Relaxed structures from a DFT study of the gas-phase protolysis Ga(CH3)3 + (CH3)3CNH2 → Ga((CH3)3CNH)(CH3)2 + CH4

They can include metastable forms and fragments. Learned potentials proposed many of the starting structures.

A free molecule (6 C, 1 Ga, 16 H and 1 N atoms, singlet), relaxed in ωB97X-D3(BJ):
24
pbc="F F F"
Ga -1.72 -0.069 0.128
C -2.179 -0.48 -1.739
H -1.662 -1.383 -2.097
H -1.89 0.348 -2.406
H -3.263 -0.636 -1.844
C -3.071 0.171 1.54
H -3.681 -0.74 1.652
H -3.763 0.989 1.279
H -2.622 0.403 2.518
C 1.949 1.491 0.129
H 2.962 1.484 -0.308
H 2.027 1.872 1.16
H 1.325 2.194 -0.446
C 1.319 0.088 0.118
C 1.195 -0.403 -1.325
H 0.569 0.277 -1.922
H 0.745 -1.407 -1.358
H 2.187 -0.457 -1.8
C 2.212 -0.879 0.911
H 3.229 -0.927 0.488
H 2.299 -0.554 1.961
H 1.78 -1.892 0.904
N -0.007 0.135 0.736
H 0.059 0.374 1.716

The reactants' complex (7 C, 1 Ga, 20 H and 1 N atoms, singlet), relaxed in ωB97X-D3(BJ):
29
pbc="F F F"
Ga -0.114 -0.884 1.446
C 1.093 -2.265 0.672
H 2.143 -1.933 0.618
H 0.791 -2.612 -0.329
H 1.074 -3.149 1.332
C -2.081 -1.208 1.352
H -2.394 -1.712 0.423
H -2.394 -1.852 2.191
H -2.666 -0.275 1.441
C 0.54 0.044 3.09
H 1.591 0.372 2.998
H -0.067 0.929 3.348
H 0.496 -0.633 3.96
C -0.938 -0.079 -1.837
H -1.947 0.213 -1.504
H -0.747 -1.102 -1.485
H -0.927 -0.078 -2.938
C 0.118 0.888 -1.299
C -0.132 2.306 -1.828
H 0.603 3.016 -1.416
H -0.051 2.333 -2.925
H -1.141 2.656 -1.555
C 1.525 0.421 -1.675
H 2.289 1.108 -1.273
H 1.637 0.398 -2.769
H 1.722 -0.585 -1.282
N 0.022 0.887 0.19
H -0.832 1.364 0.472
H 0.786 1.432 0.583
